DFT results

Compound & Space group & Method & Result \\
\hline
tin bismuth antimonide SnBi$_3$Sb$_6$ & P1 & G₀W₀@r2SCAN & G0W0 quasiparticle lifetime of electrons 2 eV above the Fermi level 14.5 fs; inelastic mean free path (IMFP) of 2 eV electrons from G₀W₀ 14.0 nm; inelastic mean free path (IMFP) of 5 eV electrons from G₀W₀ 1.8 nm; hot-hole lifetime at 2 eV (G0W0) 9.6 fs; inelastic mean free path (IMFP) of 2 eV holes from G₀W₀ 7.1 nm \\
calcium molybdenum oxide CaMo$_5$O$_8$ & P2$_1$/c & r2SCAN & ΔE$_f$ -2.14 eV atom⁻¹ \\